First-principles data

HSE06 on r2SCAN geometries predicts that an O atom (bonded to 2 In, 1 Ga and 1 Zn; 2.85 Å from the defect) at an O vacancy (charge 0; the missing O was bonded to 1 In, 2 Ga and 1 Zn; nearest metals Ga at 1.6 Å, In at 1.7 Å, Ga at 2.5 Å, Zn at 2.6 Å and In at 3.8 Å) in amorphous 1:2:1 indium-gallium-zinc oxide (remark: such values missed their lab check; a learned potential made the glass) has a ¹⁷O quadrupolar coupling constant C_Q of -3.86 MHz. rev-vdW-DF2 gives CCN* → C2* + N* on Ir(111) a stretched C-N bond length in the TS geometry (bond breaking) of 1.95 Å, a rigid-slab imaginary frequency at the first-order saddle point, given as a positive number of 463 cm-1, a net charge on the adsorbate at the saddle point (Bader partitioning) of -1.10 e and a zero-point energy correction to the forward activation energy of -0.09 eV. ωB97M-V//r2SCAN+rVV10 predicts that the reaction BCl3(g) + H* → BCl2* + HCl(g) (exchange with a surface group; the two bonds swap partners) at a surface Si atom on Si(110)-H surface (1.25 nm² cell) (remark: not checked against measurements) has an adsorption energy before reaction, E(adsorbed) − E(separated) of -0.33 eV, a reaction energy ΔE, separated reactants → separated products of 0.80 eV, a ΔE_rxn from the separated reactants to the adsorbed products, prior to desorption of 0.65 eV and a desorption energy of the gas-phase product of 0.16 eV. r²SCAN gives diffusion of the Si_{Ga}-V_{Ga} complex in zinc-blende gallium(III) phosphide [F-43m] (path: the lowest for long-range travel, charge -2) (remark: not checked against measurements) a diffusion barrier of 2.54 eV, a pressure derivative of the migration barrier, dE_m/dP of -2.0 Å³, a rate of change of the diffusion barrier with equibiaxial tensile strain in the (001) plane, lowest value over orientations of -47 meV/%, a strain derivative of the migration barrier for biaxial strain in the (001) plane (tensile positive), maximum over orientations of 131 meV/%, a lowest (signed) strain coefficient of the migration energy among orientations, under uniaxial tension along [110] of -27 meV/% and a maximum strain derivative of the migration barrier over orientations, uniaxial stress along [110] (tensile strain positive) of 73 meV/%. LAK on r2SCAN geometries gives an O atom (bonded to 2 In and 1 Zn; 2.90 Å from the defect) at interstitial H (charge +1; as a hydroxyl; nearest metals In at 2.7 Å, In at 2.8 Å, Zn at 2.9 Å, In at 3.2 Å and In at 3.6 Å) in a-InGaZnO4 at a low density of 4.75 g/cm³ (remark: such values missed their lab check; a learned potential made the glass; includes a lasting rearrangement of the glass) a ¹⁷O quadrupolar coupling constant C_Q of 5.11 MHz. r2SCAN+rVV10 predicts that C on S's site beside C on S's site in the same plane in free-standing monolayer 2H-MoS2 (remark: not checked against measurements) has a binding energy Eb (neutral pair from neutral constituents, > 0 is attractive) of 0.04 eV. rev-vdW-DF2//r2SCAN+rVV10 predicts that the reaction Hf(NMe2)4 → Hf(NMe2)3* + NMe2* (Hf(NMe2)4 = tetrakis(dimethylamido)hafnium) at a full inhibitor layer of butyl(dimethylamino)dimethylsilane (bound by SiMe2(nBu)(NMe2) → SiC8H20N* + ½ H2; 2.0 per nm²) on bare W(110) surface (1.48 nm² cell) (remark: not checked against measurements) has a saddle-point energy relative to the isolated reactants of 1.98 eV, an activation barrier from the adsorbed state of 2.79 eV and a ΔETS, inhibited minus uninhibited surface, each at its best site of 4.98 eV. HSE06+D3(BJ) predicts that V_S near the a-HfO2/1L-WS2 interface (1.5 Å into the monolayer WS2 from interface 2, at a site bonded to 3 W, Fermi level at the VBM of monolayer WS2, against orthorhombic S8) (remark: one site in one model; not checked against measurements) has a formation energy for a defect charge of 0 of 3.66 eV, a formation energy for a defect charge of -1 of 5.19 eV and a formation energy for a defect charge of -2 of 7.37 eV. LAK on r2SCAN geometries predicts that a Zn atom (neighbours O at 1.88, 1.98 and 2.04 Å; nearest metal In at 2.95 Å; 2.06 Å from the defect) at an O vacancy (charge +1; the missing O was bonded to 1 In, 1 Ga and 2 Zn; nearest metals Ga at 2.0 Å, Zn at 2.1 Å, Zn at 2.3 Å, In at 2.6 Å and Ga at 3.3 Å) in amorphous 3:1:2 indium-gallium-zinc oxide (remark: a learned potential made the glass; this form is never the stable one in HSE06) has a s contribution to the local spin moment in the PAW sphere of 0.039 electrons, an atomic p spin population (PAW sphere) of 0.042 electrons and a nd↑ − nd↓ in the atom's PAW sphere of 0.003 electrons. HSE06 ΔSCF gives an O atom (bonded to 2 Si at 1.61 to 1.70 Å with an angle of 160°; 1.7 Å from the defect's centre; at the Si/SiO2 interface at the channel's lower face) at a Si dangling bond (backed by two Si and one O) (charge -1; 0.1 Å into the Si from the Si/SiO2 interface at the channel's lower face) in a stack of (001) silicon with HfO2 over an interlayer of SiO2 (remark: atoms' shifts narrowly missed their lab check; one small model of the interface) an O 1s XPS peak shift on the binding-energy scale, measured from the mean position inside the defect-free amorphous SiO2 covering the top of the channel of -2.28 eV. r²SCAN gives an O atom (bonded to 2 Ga and 1 Zn at 1.82 to 2.05 Å) (the lower in coupling of 2 such) in amorphous GaZnO_x (Ga/Zn = 5/1) (defect-free, quenched sample 2) (remark: such values missed their lab check; a learned potential made the glass) a ¹⁷O quadrupolar coupling constant C_Q of 5.52 MHz and a quadrupolar asymmetry of 0.49. r2SCAN+rVV10 gives the etch step *Ni + *Cl → NiCl(g) (the Ni is an adatom, and takes Cl from the terrace) on NiAl(110) with 1.1 Cl per nm² on its terrace (0.92 nm² cell) (remark: not checked against measurements; another form of the site takes a further ligand with no barrier; the open-shell product is less sure) a reaction energy to the separated products of 3.13 eV. transition-state theory on ωB97M-V//r2SCAN+rVV10 predicts that the reaction O-H* + MoO2Cl2 → O-MoO2Cl* + HCl at a full inhibitor layer of methanesulfonic acid (bound by MeSO3H + OH* → CH3SO3* + H2O; 3.6 per nm²), less one molecule per cell, on amorphous Al2O3 with 7.2 OH/nm² (1.11 nm² cell, gas at 10 Pa) (remark: not checked against measurements; one patch of a glass that a learned potential made; the slab has a lower form; with estimated vibrations) has an Arrhenius activation energy of the reaction from the adsorbed state at 400 °C of 1.36 eV, a log10(k/s⁻¹) from the adsorbed state at 400 °C of 3.1 and a log10 of the reaction probability per surface collision at 400 °C of -5.4. ωB97M-V/SMD//B3LYP-D4 predicts that the aqueous oxidation of the Ge-S bond of GeH2(OH)-SGeH3 (a cluster model of GeS2) by Br2 (3 further explicit waters, etchant at 1 mol/L, multistep oxidation) (remark: this method missed its lab check; no saddle was found, so a constrained structure stands in for it) has an electronic energy of the first transition state (S-Br bond formation) relative to the separated reactants of -32.7 kJ mol⁻¹ and an electronic energy of the fourth transition state relative to the separated reactants (Br-Br breaks) of -94.6 kJ/mol. ωB97M-V//ωB97X-D3(BJ) gives the gas-phase dissociative electron attachment e⁻ + CF2=CFCH=CH2 → CH2CHCCF2⁻ + F (parent molecule: 1,1,2-trifluoro-1,3-butadiene) (remark: not checked against measurements) an Eth (thermochemical, 0 K) of 3.09 eV. RPBE on rescaled PBEsol geometries predicts that adsorbed Cl* on the (111) facet of copper (Cu) [Fm-3m] (unreconstructed, with the A step (close-packed, with a square microfacet), on the vicinal (557) surface with terraces 12.4 Å wide, one Cl per 7.6 Å of step, with Cl at the step, bonded to 2 Cu of the step's edge) (remark: not checked against measurements) has an energy relative to the most stable terrace site of -0.38 eV.